formula & symmetry & case & theory & calculated largest E$_g$ near the Fermi energy [eV] & calculated electronic gap between occupied and empty levels [eV] \\
\hline
K$_3$TaSe$_2$Po$_2$ & Fmm2 & Te incorporated on the Po sublattice, substitution level 1/8 & HSE06 & 2.021 & 2.021 \\